DFT results

| Compound | Space group | System | Functional | Magnetic moment [μB per atom] |
|---|---|---|---|---|
| VTa₃N₄ | P6̄m2, No. 187 | (112̄0)-oriented surface, 7.2 Å thick film | DFT (PBEsol) | 0.1 |